DFT results

Task: estimate the r²SCAN result for a neutral N interstitial in Zn3Ir3Mg2 [Amm2] (24-atom host supercell, chemical potentials taken from the elemental phases).
Answer: formation energy 0.72 eV

Q: What does HSE06 give for a neutral Pb-on-Sn antisite in SnPb3S4 [P-1] (32-atom host supercell)?
A: The mean outward shift of the defect site's first shell of neighbours is 0.043 Å and the largest shift of a host atom is 0.045 Å.

Task: estimate the r²SCAN result for Ni7MnMg4 [P2/m] (far configuration) (remark: doubtful).
Answer: spin polarisation near the Fermi level -7.92 % and net spin moment of the cell 9.316 μB

Task: estimate the PBEsol result for a substitutional Bi impurity at the Hg site (site 1 of 2) in Zn2Hg2Cd3S7 [Cm] (substitution level 1/6).
Answer: substitution energy 1.06 eV